Calculations on the reaction of [Zr(OH)4(H2O)2] with NO3⁻ and H⁺ in water to give [Zr(NO3)(OH)3(H2O)2] and H2O (ligand, in any protonation state: nitrate) with ωB97M-V/C-PCM//B3LYP-D4 with no outer waters and a literature proton hydration energy (remark: not checked against measurements, and ωB97M-V/SMD's mean absolute error on binding constants is 8.1 log units) yield a log10 equilibrium constant (25 °C) of 3.4.
With ωB97M-V/SMD//B3LYP-D4 with 12 explicit outer waters, we obtain for [HfCl2(OH)4]2- + Cl- + H+ = [HfCl3(OH)3]2- + H2O (aqueous) (remark: not checked against measurements, and ωB97M-V/SMD's mean absolute error on binding constants is 1.8 log units) a log10 equilibrium constant (25 °C) of 2.6 and a ΔG°_rxn(25 °C) of -14.8 kJ mol⁻¹.
With r2SCAN-D4/SMD//B3LYP-D4 with 12 explicit outer waters, we obtain for the aqueous equilibrium [Hf(OH)4(H2O)2] + C2H5NO2 ⇌ [Hf(C2H4NO2)(OH)3(H2O)2] + H2O (ligand, in any protonation state: acetohydroxamate) (remark: not checked against measurements, and ωB97M-V/SMD's mean absolute error on binding constants is 1.8 log units) a log10 equilibrium constant (25 °C) of 8.8.
Calculations on the reaction of [Ti(OH)4(H2O)2] with C2F3O2⁻ and H⁺ in water to give [TiO(C2F3O2)(OH)(H2O)3] and H2O (ligand, in any protonation state: trifluoroacetate) with ωB97M-V/C-PCM//B3LYP-D4 with no outer waters and a literature proton hydration energy (remark: not checked against measurements, and ωB97M-V/SMD's mean absolute error on binding constants is 8.1 log units) yield a log10 equilibrium constant (25 °C) of 3.0.
With r2SCAN-D4/SMD//B3LYP-D4 with no outer waters, we obtain for the aqueous equilibrium [NbOF2(OH)(H2O)2] + HF ⇌ [NbOF3(H2O)2] + H2O (remark: not checked against measurements, and ωB97M-V/SMD's mean absolute error on binding constants is 8.1 log units) a log10 equilibrium constant (25 °C) of 7.2.
With PBE0-D3(BJ)/SMD//B3LYP-D4 with 12 explicit outer waters, we obtain for the aqueous equilibrium [WO3(OH)]⁻ + C2H4O2 + H2O ⇌ [WO2(C2H3O2)(OH)2(H2O)]⁻ (ligand, in any protonation state: acetate) (remark: not checked against measurements, and ωB97M-V/SMD's mean absolute error on binding constants is 1.8 log units) a log10 equilibrium constant (25 °C) of -2.1.
With r2SCAN-D4/SMD//B3LYP-D4 with 12 explicit outer waters, we obtain for [Sn(HO2)2(OH)4]²⁻ + H2O2 ⇌ [Sn(HO2)3(OH)3]²⁻ + H2O in water (ligand, in any protonation state: peroxide) (remark: not checked against measurements, and ωB97M-V/SMD's mean absolute error on binding constants is 1.8 log units) a log10 equilibrium constant (25 °C) of 2.6.
Calculations on the aqueous equilibrium [AsO2(OH)2]⁻ + C6H6O2 ⇌ [As(C6H4O2)(OH)4]⁻ (ligand, in any protonation state: catecholate) with DLPNO-CCSD(T)/CBS//B3LYP-D4 plus ωB97M-V/SMD solvation with no outer waters (remark: not checked against measurements, and ωB97M-V/SMD's mean absolute error on binding constants is 8.1 log units) yield a log10 equilibrium constant (25 °C) of -5.3.
With ωB97M-V/SMD//B3LYP-D4 with 12 explicit outer waters plus a DLPNO-CCSD(T) correction found without them, we obtain for the aqueous equilibrium [VO2Cl(OH)]⁻ + Cl⁻ + H⁺ ⇌ [VO2Cl2]⁻ + H2O (remark: not checked against measurements, and ωB97M-V/SMD's mean absolute error on binding constants is 1.8 log units; a large T1 diagnostic) a log10 equilibrium constant (25 °C) of -0.9.
With LC-ωPBE-D3(BJ)/SMD//B3LYP-D4 with no outer waters, we obtain for the formation of [TaOF3(OH)(H2O)]⁻ and H2O from [TaF2(OH)4]⁻ and HF in aqueous media (remark: not checked against measurements, and ωB97M-V/SMD's mean absolute error on binding constants is 8.1 log units) a log10 equilibrium constant (25 °C) of 9.7.
Calculations on the aqueous equilibrium [SiO(C6H4O2)(OH)2]²⁻ + C6H6O2 ⇌ [Si(C6H4O2)2(OH)2]²⁻ + H2O (ligand, in any protonation state: catecholate) with ωB97M-V/SMD//B3LYP-D4 with 12 explicit outer waters (remark: not checked against measurements, and ωB97M-V/SMD's mean absolute error on binding constants is 1.8 log units) yield a log10 equilibrium constant (25 °C) of 9.2 and a ΔG°_rxn(25 °C) of -52.3 kJ mol⁻¹.
With ωB97M-V/C-PCM//B3LYP-D4 with no outer waters, we obtain for the aqueous equilibrium [Ge(C2H4NO2)(OH)3(H2O)] + C2H5NO2 ⇌ [Ge(C2H4NO2)2(OH)2] + 2 H2O (ligand, in any protonation state: glycinate) (remark: not checked against measurements, and ωB97M-V/SMD's mean absolute error on binding constants is 8.1 log units) a log10 equilibrium constant (25 °C) of 10.4.
Calculations on the aqueous-phase ligand exchange between [MoO2(OH)2(H2O)] and C3H4O4 yielding [MoO2(C3H3O4)(OH)(H2O)] + H2O (ligand, in any protonation state: malonate) with ωB97M-V/C-PCM//B3LYP-D4 with no outer waters (remark: not checked against measurements, and ωB97M-V/SMD's mean absolute error on binding constants is 8.1 log units) yield a log10 equilibrium constant (25 °C) of 1.4.
With ωB97M-V/C-PCM//B3LYP-D4 with no outer waters, we obtain for the aqueous equilibrium [WOF4(OH)]⁻ + HF ⇌ [WOF5]⁻ + H2O (remark: not checked against measurements, and ωB97M-V/SMD's mean absolute error on binding constants is 8.1 log units) a log10 equilibrium constant (25 °C) of 3.1.
Calculations on [Hf(OH)6]²⁻ + H4SiO4 ⇌ [Hf(H3SiO4)(OH)5]²⁻ + H2O in water (ligand, in any protonation state: silicate) with r2SCAN-D4/SMD//B3LYP-D4 with no outer waters (remark: not checked against measurements, and ωB97M-V/SMD's mean absolute error on binding constants is 8.1 log units) yield a log10 equilibrium constant (25 °C) of 9.2.
With r2SCAN-D4/SMD//B3LYP-D4 with no outer waters, we obtain for the formation of [MoF5(OH)]⁻ and H2O from [MoOF4(H2O)]⁻ and HF in aqueous media (remark: not checked against measurements, and ωB97M-V/SMD's mean absolute error on binding constants is 8.1 log units) a log10 equilibrium constant (25 °C) of -6.6.
Calculations on the aqueous equilibrium [TaO(OH)4(H2O)]⁻ + C2H5NO2 ⇌ [TaO(C2H4NO2)(OH)3]⁻ + 2 H2O (ligand, in any protonation state: glycinate) with PBE0-D3(BJ)/SMD//B3LYP-D4 with 12 explicit outer waters (remark: not checked against measurements, and ωB97M-V/SMD's mean absolute error on binding constants is 1.8 log units) yield a log10 equilibrium constant (25 °C) of 4.6.
Calculations on the formation of [NbF6]⁻ and H2O from [NbF5(OH)]⁻ and HF in aqueous media with ωB97M-V/C-PCM//B3LYP-D4 with no outer waters (remark: not checked against measurements, and ωB97M-V/SMD's mean absolute error on binding constants is 8.1 log units) yield a log10 equilibrium constant (25 °C) of 6.3.
Calculations on the formation of [Sb(HO2)2(OH)4]⁻ and H2O from [Sb(HO2)(OH)5]⁻ and H2O2 in aqueous media (ligand, in any protonation state: peroxide) with ωB97M-V/SMD//B3LYP-D4 with 12 explicit outer waters plus a DLPNO-CCSD(T) correction found without them (remark: not checked against measurements, and ωB97M-V/SMD's mean absolute error on binding constants is 1.8 log units) yield a log10 equilibrium constant (25 °C) of 0.2.
Calculations on the reaction [MoO4]²⁻ + C4H6O6 ⇌ [MoO2(C4H3O6)(OH)(H2O)]²⁻ in aqueous solution (ligand, in any protonation state: L-tartrate) with DLPNO-CCSD(T)/CBS//B3LYP-D4 plus ωB97M-V/SMD solvation with no outer waters (remark: not checked against measurements, and ωB97M-V/SMD's mean absolute error on binding constants is 8.1 log units) yield a log10 equilibrium constant (25 °C) of 10.5.
Calculations on the substitution of HF for H2O in aqueous [TiO(H2O)5]²⁺ to form [TiF(OH)(H2O)4]²⁺ with DLPNO-CCSD(T)/CBS//B3LYP-D4 plus ωB97M-V/SMD solvation with no outer waters (remark: not checked against measurements, and ωB97M-V/SMD's mean absolute error on binding constants is 8.1 log units) yield a log10 equilibrium constant (25 °C) of -5.3.
With r2SCAN-D4/SMD//B3LYP-D4 with 12 explicit outer waters, we obtain for the aqueous-phase ligand exchange between [Hf(OH)4(H2O)2] and CH2O2 yielding [Hf(CHO2)(OH)3(H2O)2] + H2O (ligand, in any protonation state: formate) (remark: not checked against measurements, and ωB97M-V/SMD's mean absolute error on binding constants is 1.8 log units) a log10 equilibrium constant (25 °C) of 4.9.
Calculations on the ligand exchange [Zr(OH)4(H2O)2] + C2H5NO2 → [Zr(C2H4NO2)(OH)3(H2O)] + 2 H2O in water (ligand, in any protonation state: glycinate) with PBE0-D3(BJ)/SMD//B3LYP-D4 with 12 explicit outer waters (remark: not checked against measurements, and ωB97M-V/SMD's mean absolute error on binding constants is 1.8 log units) yield a log10 equilibrium constant (25 °C) of 1.9.
Calculations on the ligand exchange [B(OH)3] + C4H6O6 → [B(C4H4O6)(OH)] + 2 H2O in water (ligand, in any protonation state: L-tartrate) with ωB97M-V/SMD//B3LYP-D4 with 12 explicit outer waters (remark: not checked against measurements, and ωB97M-V/SMD's mean absolute error on binding constants is 1.8 log units) yield a log10 equilibrium constant (25 °C) of -1.8 and a ΔG°_rxn(25 °C) of 10.1 kJ mol⁻¹.
With PBE0-D3(BJ)/SMD//B3LYP-D4 with 12 explicit outer waters, we obtain for the ligand exchange [HfF(OH)3(H2O)3] + HF → [HfF2(OH)2(H2O)2] + 2 H2O in water (remark: not checked against measurements, and ωB97M-V/SMD's mean absolute error on binding constants is 1.8 log units) a log10 equilibrium constant (25 °C) of 8.2.
Calculations on the aqueous equilibrium [WO2(OH)2(H2O)2] + C4H6O5 ⇌ [WO(C4H4O5)(OH)2] + 3 H2O (ligand, in any protonation state: L-malate) with DLPNO-CCSD(T)/CBS//B3LYP-D4 plus ωB97M-V/SMD solvation with no outer waters (remark: not checked against measurements, and ωB97M-V/SMD's mean absolute error on binding constants is 8.1 log units) yield a log10 equilibrium constant (25 °C) of 3.6.
Calculations on the aqueous equilibrium [MoO4]²⁻ + HF + H2O ⇌ [MoO3F(OH)(H2O)]²⁻ with ωB97M-V/SMD//B3LYP-D4 with 12 explicit outer waters (remark: not checked against measurements, and ωB97M-V/SMD's mean absolute error on binding constants is 1.8 log units) yield a log10 equilibrium constant (25 °C) of -2.0 and a ΔG°_rxn(25 °C) of 11.2 kJ mol⁻¹.
With DLPNO-CCSD(T)/CBS//B3LYP-D4 plus ωB97M-V/SMD solvation with no outer waters, we obtain for the reaction [Ge(OH)4] + C2H2O4 ⇌ [Ge(C2O4)(OH)2(H2O)2] in aqueous solution (ligand, in any protonation state: oxalate) (remark: not checked against measurements, and ωB97M-V/SMD's mean absolute error on binding constants is 8.1 log units) a log10 equilibrium constant (25 °C) of -5.5.
With PBE0-D3(BJ)/SMD//B3LYP-D4 with 12 explicit outer waters, we obtain for the aqueous equilibrium [WO2F2(OH)2]²⁻ + HF ⇌ [WO2F3(OH)]²⁻ + H2O (remark: not checked against measurements, and ωB97M-V/SMD's mean absolute error on binding constants is 1.8 log units; a structure keeps a stray imaginary mode) a log10 equilibrium constant (25 °C) of 3.3.
Calculations on [TiOF3(OH)]²⁻ + HF ⇌ [TiOF4]²⁻ + H2O in water with ωB97M-V/SMD//B3LYP-D4 with 12 explicit outer waters (remark: not checked against measurements, and ωB97M-V/SMD's mean absolute error on binding constants is 1.8 log units) yield a log10 equilibrium constant (25 °C) of 6.0 and a ΔG°_rxn(25 °C) of -34.5 kJ mol⁻¹.
With r2SCAN-D4/SMD//B3LYP-D4 with no outer waters, we obtain for the ligand exchange [Ti(OH)4(H2O)2] + C7H5NO4 → [TiO(C7H3NO4)(H2O)3] + 2 H2O in water (ligand, in any protonation state: dipicolinate) (remark: not checked against measurements, and ωB97M-V/SMD's mean absolute error on binding constants is 8.1 log units) a log10 equilibrium constant (25 °C) of 14.1.
Calculations on the aqueous equilibrium [SiO(OH)3]⁻ + C4H6O5 ⇌ [Si(C4H4O5)(OH)3]⁻ + H2O (ligand, in any protonation state: L-malate) with ωB97M-V/SMD//B3LYP-D4 with 12 explicit outer waters plus a DLPNO-CCSD(T) correction found without them (remark: not checked against measurements, and ωB97M-V/SMD's mean absolute error on binding constants is 1.8 log units) yield a log10 equilibrium constant (25 °C) of 4.9.